We ran r2SCAN+rVV10 on monoclinic MnPS3(001) deposited on hexagonal MoTe2(0001) and found that its work of separation per unit area is 0.291 J/m^2, its shortest interfacial contact distance is 3.87 angstrom and its interface dipole (ID) is -0.111 eV. We ran r2SCAN+rVV10 on P-6m2 ZrTe(10-10) on P6/mmm YbSi2(10-11) and found that its work of separation per unit area is 0.646 J/m^2 and its shortest interfacial contact distance is 2.78 angstrom. When Cmce BaSiN2(010) on Pm-3m RbHgF3(110) is calculated with r2SCAN+rVV10, the work of separation per unit area is 1.04 J/m^2, the shortest interfacial contact distance is 2.57 angstrom and the interface dipole (ID) is -3.21 eV. We ran r2SCAN+rVV10 on CuZn(110) on TiC(001) (rock salt structure) and found that its interface separation energy is 2.05 J/m^2, its effective work of adhesion min(W_sep, 2γ_metal) is 2.05 J/m^2, its contact angle is 74.2 deg and its interfacial distance is 2.17 angstrom. When cubic BeS(110) deposited on cubic AgCl(110) is calculated with r2SCAN+rVV10, the work of separation per unit area is 0.698 J/m^2, the shortest interfacial contact distance is 2.00 angstrom and the interface dipole (ID) is 0.298 eV. We ran r2SCAN+rVV10 on Pnnm FeAs2(010) on Cmc21 Y3GaO6(110) and found that its work of separation per unit area is 1.01 J/m^2, its shortest interfacial contact distance is 2.03 angstrom and its interface dipole (ID) is 1.79 eV. We ran r2SCAN+rVV10 on Immm Na2PtO2(001) on Fd-3m Si(110) and found that its work of separation per unit area is 0.569 J/m^2, its shortest interfacial contact distance is 3.01 angstrom and its interface dipole (ID) is -2.25 eV. When cubic perovskite RbCaF3(110) deposited on cubic Si(110) is calculated with r2SCAN+rVV10, the work of separation per unit area is 1.08 J/m^2, the shortest interfacial contact distance is 1.71 angstrom and the interface dipole (ID) is -1.75 eV. When tetragonal Ba3SiO5(001) deposited on t-ZrO2(001) is calculated with r2SCAN+rVV10, the work of separation per unit area is 1.46 J/m^2, the shortest interfacial contact distance is 1.90 angstrom and the interface dipole (ID) is -3.65 eV. We ran r2SCAN+rVV10 on tetragonal Ta2Ni(110) deposited on TiSi2(010) [Fddd] and found that its work of separation per unit area is 5.48 J/m^2, its shortest interfacial contact distance is 2.28 angstrom and its Φ(Ta2Ni) − Φ(TiSi2) is -0.152 eV. When monoclinic TiO(20-1) deposited on tetragonal Sn(100) is calculated with r2SCAN+rVV10, the work of separation per unit area is 1.65 J/m^2, the shortest interfacial contact distance is 2.84 angstrom and the Φ(TiO) − Φ(Sn) is -1.20 eV. We ran r2SCAN+rVV10 on fcc Cu(100) deposited on tetragonal Ba2HfS4(001) (remark: this method failed a lab check: work of separation) and found that its work of separation per unit area is 1.09 J/m^2.